Simulation summary

Formula; Case; Functional; Remark; est. post-escape outward K.E. of Si₂Br₅ (recoil energy 1.925 eV) [eV]
initially clean Si(100)-p(2×2) (asymmetric dimers) with 13.5 Br/nm² added; recoil ejection of Si2Br5 from the surface, outward momentum normal to the surface imparted to the entire Si₂Br₅ moiety, attached via 1 Si–Si bond with its Si lying 3.48 Å beneath the topmost atom, 1.18 nm² simulation cell, 0 K; r2SCAN molecular dynamics; "not checked against measurements; may be off, as the trajectory didn't conserve energy well"; 0.05